{"compound": "triclinic BiSbSe4", "space_group": "P-1, no. 2", "method": "r2SCAN+rVV10", "volume [Å³/atom]": 27.6}
{"compound": "tetragonal Na2BaSiO4", "space_group": "I-42m, no. 121", "method": "diffusion Monte Carlo on cohesion (with LDA's fixed nodes)", "cohesive energy by diffusion Monte Carlo [eV per atom]": 5.20}
{"compound": "monoclinic Nb2MoO7 (niobium molybdenum oxide)", "space_group": "P2_1/c, no. 14", "method": "r2SCAN+rVV10", "volume [Å³/atom]": 11.6}
{"compound": "rhombohedral SrZrO3 (strontium zirconium oxide)", "space_group": "R-3m, no. 166", "method": "DFT-r2SCAN", "energy above competing phases [meV/atom]": 310}
{"compound": "rhombohedral ZrGe2N4", "space_group": "R-3m, no. 166", "method": "DFT-r2SCAN", "density [g/cm³]": 5.38, "energy above competing phases [meV/atom]": 114, "cohesive energy [eV/atom]": 5.26}
{"compound": "orthorhombic MnPoO3", "space_group": "Pnma, no. 62", "method": "r2SCAN+U", "density [g/cm³]": 7.93, "energy above competing phases [meV/atom]": 36}
{"compound": "rhombohedral Sr3AsP", "space_group": "R3c, no. 161", "method": "DFT-r2SCAN", "density [g/cm³]": 3.40, "energy above competing phases [meV/atom]": 26, "cohesive energy [eV/atom]": 3.60}
{"compound": "monoclinic ScCrF5 (scandium chromium fluoride)", "space_group": "P2_1/m, no. 11", "method": "r2SCAN+U", "remark": "the magnetic order is undecided", "largest atomic moment [μB]": 3.05, "magnetisation [T]": 0.45, "lead of parallel spins over the best other order [meV per magnetic atom]": 0.0}
{"compound": "hexagonal MnRuAs (manganese ruthenium arsenide)", "space_group": "P-62m, no. 189", "system": "transition: Curie", "method": "DFT-r2SCAN", "energy of disordered spins above the order [meV per spin]": 114, "share of their size that disordered spins keep [%]": 99, "change of pressure as the spins disorder [GPa]": 0.2}
{"compound": "orthorhombic HgInSbTe", "space_group": "Cmmm, no. 65", "method": "r2SCAN+rVV10", "formation energy [eV/atom]": -0.12}
{"compound": "half-Heusler ZrNiSn", "space_group": "F-43m, no. 216", "method": "DFT-r2SCAN", "shear modulus [GPa]": 81, "Young's modulus [GPa]": 202, "measured": "shear modulus 75.1 GPa (half-Heusler, isotropic polycrystal, printed as c44, RUS), Young's modulus 214 GPa (half-Heusler, polycrystal, RUS)"}
{"compound": "rhombohedral Zr-Ti-Mn compound Zr3Ti2Mn3", "space_group": "R3m, no. 160", "method": "DFT-r2SCAN", "volume [Å³/atom]": 17.9}